Computed values

compound	space group	theory	volume per atom [Å³ per atom]
In1 Pd3	No. 221	r²SCAN+D3(BJ)-ATM	16